DFT results

Calculations on MnTeSe<sub>4</sub> (space group C2/m, monoclinic) with r²SCAN+rVV10 yield an average on-site force constant of Mn of 140 N/m, an average on-site force constant of Te of 126 N/m and an average on-site force constant of Se of 82 N/m. With DFT-r2SCAN, we obtain for TlSr<sub>2</sub>NbO<sub>6</sub> (space group P2<sub>1</sub>/c, monoclinic) an average on-site force constant of Tl of 225 N/m, an average on-site force constant of Sr of 108 N/m, an average on-site force constant of Nb of 413 N/m and an average on-site force constant of O of 155 N/m. Calculations on Ni<sub>3</sub>PdSi<sub>4</sub> (space group P2<sub>1</sub>/m, monoclinic) with DFT-r2SCAN yield an average on-site force constant of Ni of 160 N/m, an average on-site force constant of Pd of 180 N/m and an average on-site force constant of Si of 161 N/m. With r²SCAN+rVV10, we obtain for MgCdTe2 (space group P-4m2) an average on-site force constant of Mg of 80 N/m, an average on-site force constant of Cd of 76 N/m and an average on-site force constant of Te of 100 N/m.